A (11-1) slab of Ru2O5 [C2/c] was studied in r2SCAN, where its work function equals 6.64 eV.
C-type yttrium(III) oxide (NSP calculation) was studied in r2SCAN, where its formation energy equals -3.87 eV per atom. In the lab, Y2O3 (Ia-3) shows a formation enthalpy of -1905.3 kJ/mol, or -3.9494 eV/atom (298 K).
A (100) slab of TcBi23Te24Se24 [Cm] was studied in r2SCAN, where its surface energy equals 0.23 J/m².
Within r²SCAN+rVV10, ordered In0.75Ga0.25Sb [P-43m] is found to have a shear modulus of 25 GPa and a Young's modulus of 63 GPa.
Within r2SCAN, a (116) slab of Rh3Sr2P3 [Immm] is found to have a surface energy of 0.89 J/m².
Within r2SCAN, the (100) surface of CaPtZn [Pnma] is found to have a work function of 2.54 eV.
Within r2SCAN, a (112) slab of ZrScSb [I4/mmm] is found to have a work function of 3.71 eV.
CsBSe3 [P21/c] was studied in r²SCAN+rVV10, where its net magnetic moment equals 0.00 μB per atom.
Within r²SCAN+U, Ni15FeSi8O32 [C2/m] is found to have a largest atomic moment of 3.47 μB, a magnetisation of 0.04 T and a lead of parallel spins over the best other order of -2 meV per magnetic atom.
TaNd3O7 [Cmcm] was studied in r2SCAN, where its density equals 7.63 g/cm³ and its energy above competing phases equals 7 meV/atom.
Co2TbGe2 [I4/mmm] was studied in r2SCAN, where its density equals 8.87 g/cm³, its energy above competing phases equals -63 meV/atom and its states at Fermi level equals 0.49 per eV per atom.
The (100) surface of V4W5Mo2 [C2/m] (slab: large) was studied in the study of adsorption in BEEF-vdW (on RPBE's structures), where its spread of the adsorption energy of H2O over BEEF-vdW's ensemble equals 0.21 eV, its spread of the adsorption energy of NH3 over BEEF-vdW's ensemble equals 0.18 eV and its spread of the adsorption energy of H2O less that of NH3 over BEEF-vdW's ensemble equals 0.04 eV.